Task: estimate the r2SCAN+rVV10 result for Ni2AsPo2 (P6_3/mmc).
Answer: total solar absorptance of a smooth, flat surface 38 %, plasmonic quality factor −ε1/ε2 at 633 nm 0.34 and reflectivity at 633 nm 60 %

Q: What does r2SCAN meta-GGA give for NaScZr2N4 (R-3m) (remark: without LO-TO splitting)?
A: The top zone-centre optical mode is 640 cm⁻¹.

Task: estimate the r2SCAN, of the electrons alone, at long wavelengths result for SnZrS4 (P2/m).
Answer: birefringence 0.811 and refractive index 2.830

Q: What does PBEsol with the coupling to phonons give for CdHgLi2 (F-43m)?
A: The γ is 4.54 mJ/(mol K²).

Task: estimate the r2SCAN+rVV10 result for Mg2BiI (R-3m).
Answer: conduction-band density of states effective mass 1.26 m₀, minimum directional electron effective mass 0.28 m₀, electron effective mass in the heaviest direction 0.66 m₀, energy of the next band above the CBM at the same k-point, relative to the CBM 0.46 eV, density of states effective mass of holes mdh 2.03 m₀ and lowest hole effective mass in any crystal direction 0.49 m₀

Q: What does r2SCAN meta-GGA give for AgPd2H2 (I4/mmm)?
A: The density ρ is 10.32 g/cc, the energy relative to competing phases is 24 meV atom⁻¹, the E_coh is 3.22 eV per atom and the density of states at the Fermi energy is 0.17 per eV per atom.

Q: What does r2SCAN meta-GGA give for PdO2 (Pa-3)?
A: The net magnetic moment μ is 0.00 μB per atom.

Q: What does r2SCAN+rVV10 give for half-Heusler BiPdZr?
A: The net magnetic moment μ is 0.00 μB per atom.